Computed values

W/Pd(2 ML)/Cu(100) (single adatom, pseudomorphic film) | r2SCAN+rVV10 (remark: a lower site may have been missed; the adatom is metastable, as it's lower once it enters or rearranges the surface; the adatom is partly embedded, or the surface buckles under it; probably depends on the cell's size; the added element's arrangement is assumed) | energy change on exchange with a surface atom: -2.552 eV